r2SCAN+U+rVV10 run on RbK2VBr6 (R3) finished: volume per atom = 34.9 Å³/atom
r2SCAN meta-GGA run on Fe3Mn (Pm-3n, #223) finished: interband ε_2 at 3 eV = 17, interband ε_2 at 5 eV = 7.9
r2SCAN meta-GGA run on GaAu6Ag (Amm2, #38) finished: K_0 = 137 GPa
r2SCAN+rVV10 run on ZrAuTlTe3 (P2_1/m, #11) finished: VBM-referenced center of mass of the occupied Zr 4d partial DOS = -2.94 eV, number of electrons in occupied 5s states per Te atom = 1.8, VBM-referenced center of mass of the occupied Te 5s partial DOS = -11.54 eV, number of electrons in occupied 5p states per Te atom = 4.4, VBM-referenced center of mass of the occupied Te 5p partial DOS = -2.93 eV
r2SCAN+rVV10 run on PbInBa2P (P2_1/m, #11) finished: calculated E_g (with SOC) = 0.00 eV
r2SCAN meta-GGA run on Sn2AlAu3 (Pm, #6) finished: mean atoms-in-molecules (AIM) basin volume for Au = 24.1 Å³, mean atoms-in-molecules (AIM) basin volume for Al = 7.9 Å³, mean atoms-in-molecules (AIM) basin volume for Sn = 21.0 Å³
r2SCAN meta-GGA run on CuSr2Si (Amm2, #38) finished: mean atoms-in-molecules (AIM) basin volume for Sr = 23.1 Å³, mean atoms-in-molecules (AIM) basin volume for Cu = 30.1 Å³, mean atoms-in-molecules (AIM) basin volume for Si = 36.5 Å³
r2SCAN meta-GGA run on Rh2Ni2ZrHf2As4 (Pm, #6) finished: PDOS(E_F) of hafnium 5d orbitals per eV per atom of Hf = 0.62, PDOS(E_F) of zirconium 4d orbitals per eV per atom of Zr = 0.81, PDOS(E_F) of nickel 3d orbitals per eV per atom of Ni = 0.61, PDOS(E_F) of rhodium 4d orbitals per eV per atom of Rh = 1.00, PDOS(E_F) of arsenic 4s orbitals per eV per atom of As = 0.020, PDOS(E_F) of arsenic 4p orbitals per eV per atom of As = 0.33
r2SCAN+rVV10 run on KCuPaSe3 (Cmcm) finished: ΔE_hull = 0.0 meV atom⁻¹, atomisation energy per atom = 4.69 eV per atom, calculated density = 5.98 g/cm3, heat of formation with spin-orbit effects included = -1.353 eV per atom
r2SCAN meta-GGA run on Mg2Ir (Cmcm) finished: mean Bader charge on magnesium atoms = 1.54 e, mean Bader charge on iridium atoms = -3.08 e
r2SCAN+U run on Mn2Zn3Si4O14 (C2/c, #15) finished: saturation magnetization = 0.36 T
r2SCAN meta-GGA run on Rb3MgH5 (I4/mcm) finished: calculated E_g^dir = 3.51 eV